Simulation summary

orthorhombic bismuth selenide (space group #62) | vdW-DF2 (remark: doubtful: it includes the strain energy of another functional's geometry) | energy of formation: -0.32 eV/atom; vs measured: Bi2Se3 (R-3m): formation enthalpy = -33.9 kcal/mol, or -0.294 eV/atom (298 K, free-energy function of solid estimated, Knudsen effusion)
Ti2Zr2Te7Se, 2D slab | r²SCAN (remark: doubtful: it includes the strain energy of another functional's geometry) | energy of formation: -0.96 eV/atom
orthorhombic IrCoMn2Si2 (space group #26) | LDA | energy of formation: -0.41 eV/atom
tetragonal Sn4KCsCl10 (space group #97) | PBE | energy of formation: -1.32 eV/atom
Hg4ZnSeTe4 (space group R3m) | LDA (remark: doubtful: it includes the strain energy of another functional's geometry) | energy of formation: -0.19 eV/atom
rhombohedral Ga2O3 (gallium oxide) (space group #148) | optB88-vdW (remark: doubtful: it includes the strain energy of another functional's geometry) | energy of formation: -2.00 eV/atom; vs measured: Ga2O3 (C2/m): formation enthalpy = -1090 kJ/mol
monoclinic Ru2IrWO8 (space group #10) | PBE | energy of formation: -1.22 eV/atom
hexagonal FeTe (space group P63/mmc) | MACE-MPA-0 (machine-learned potential) | energy of formation: 0.04 eV/atom
orthorhombic ordered Ge0.75Si0.25 (space group #31) | PET-MAD-S 1.6 (machine-learned potential) | energy of formation: 0.02 eV/atom
orthorhombic MoSeTe (space group #31) | PET-MAD-S 1.6+D3(BJ) (machine-learned potential) | energy of formation: -0.45 eV/atom
monoclinic Rh2CoIr3HfAs4 (space group #6) | r²SCAN (remark: doubtful: it includes the strain energy of another functional's geometry) | energy of formation: -0.35 eV/atom
1T-titanium diselenide (space group #164) | PET-OMat-S (machine-learned potential) (remark: doubtful: it includes the strain energy of another functional's geometry) | energy of formation: -1.08 eV/atom